First-principles data

r²SCAN with HSE06 band edges run on As2LaO2YZn2 (P4mm, tetragonal), Zr substituting for La (Zr_La), in the growth regime where the defect forms most readily (remark: further charges may be stable) finished: formation energy at the VBM for charge state +1 = -0.15 eV, formation energy at the VBM for charge state 0 = 1.19 eV
r²SCAN with HSE06 band edges run on Zr3O3N2 (Cmcm), C on N's site, in the growth that favours it most (remark: further charges may be stable) finished: formation energy at the VBM for charge state +2 = 0.21 eV
r²SCAN with HSE06 band edges run on AsNbO5 (P4/n, tetragonal), Ni substituting for Nb (Ni_Nb), in the growth regime where the defect forms most readily (remark: further charges may be stable) finished: formation energy at the VBM for charge state +2 = 1.97 eV, formation energy at the VBM for charge state +1 = 3.06 eV, formation energy at the VBM for charge state 0 = 4.46 eV, formation energy at the VBM for charge state -1 = 6.44 eV, formation energy at the VBM for charge state -2 = 9.10 eV
r²SCAN with HSE06 band edges run on fergusonite YNbO4 (C2/c), Y on Nb's site, in the growth that favours it most (remark: further charges may be stable) finished: formation energy at the VBM for charge state -1 = 4.48 eV, formation energy at the VBM for charge state -2 = 5.89 eV
r²SCAN with HSE06 band edges run on Ba4N4Ti (P-1, triclinic), native Ba interstitial (Ba_i), in equilibrium with the competing phases the host would decompose into (remark: further charges may be stable) finished: formation energy at the VBM for charge state +2 = 0.85 eV, formation energy at the VBM for charge state +1 = 1.88 eV
r²SCAN with HSE06 band edges run on AgMoO6P (P21/c, monoclinic), Nb substituting for Mo (Nb_Mo), 4e site, x = 0.38, y = 0.6, z = 0.13, in the growth limit that most favours the defect finished: formation energy at the VBM for charge state +1 = 1.72 eV, formation energy at the VBM for charge state 0 = 1.73 eV, formation energy at the VBM for charge state -1 = 2.93 eV
r²SCAN+rVV10 with HSE06 band edges run on Ba2OSe (Pmn21), F on O's site, in the growth that favours it most (remark: further charges may be stable) finished: formation energy at the VBM for charge state +1 = -2.31 eV, formation energy at the VBM for charge state 0 = 0.57 eV
r²SCAN with HSE06 band edges run on Sr2Ge3O8 (C2/m), Al on Ge's site, site 4h at 0 0.26 0.5, in the growth that favours it most finished: formation energy at the VBM for charge state 0 = 1.78 eV, formation energy at the VBM for charge state -1 = 3.36 eV